Calculated properties

Formula & Functional & Remark & Reaction barrier referenced to the separately adsorbed reactants [eV] \\
\hline
reaction Ru(C2H5)Cp(CO)2* + H* → Ru(C2H5)(CO)2* + CpH* on Ru(0001) & RPBE//rev-vdW-DF2 & only an estimate, as no saddle converged & 1.33 \\
reaction Mo(CH2CHCH2)Cp(CO)2* + O* → Mo(CH2CHCH2)(CO)2* + cyclo[CH(O)CHCHCHCH]* on Mo(110) & rev-vdW-DF2 & this method missed its lab check; the saddle is only one stage's, and another may be higher; DFT didn't follow the whole path & 3.47 \\